First-principles data

Al(001)/Si(001) interface with Sb on the Si site, areal density 1.69 × 10¹⁴ cm⁻² by DFT (r2SCAN) (remark: a lone dopant may differ; an idealized interface; this method failed its lab check) -> shift of the electron barrier (doped less clean) -0.15 eV